[DFT (PBE)] fcc nickel (remark: doubtful: the average over energy may be far from the value at the Fermi level itself, and can even change the other way): density of electronic states g(E) within roughly 0.4 eV on either side of the Fermi level = 2.158 states/eV per atom
[DFT (PBEsol)] cobalt nickel silicide CoNi₄Si₁₀ (space group R3̄m, No. 166), +2% uniaxial strain along [0001]: density of electronic states g(E) within roughly 0.4 eV on either side of the Fermi level = 0.239 states/eV per atom, elastic strain energy = 3.850 meV per atom, longitudinal stress in uniaxial tension (+) or compression (−) = 4.582 GPa
[rev-vdW-DF2] NbW2MoSe8 (space group Pmm2), -1.2% uniaxial strain along [001] (remark: doubtful: the average over energy may be far from the value at the Fermi level itself, and can even change the other way): density of electronic states g(E) within roughly 0.4 eV on either side of the Fermi level = 0.268 states/eV per atom
[DFT-LDA] hafnium aluminum carbide Hf₂Al₃C₄ (space group P6₃/mmc, No. 194): density of electronic states g(E) within roughly 0.4 eV on either side of the Fermi level = 0.101 states/eV per atom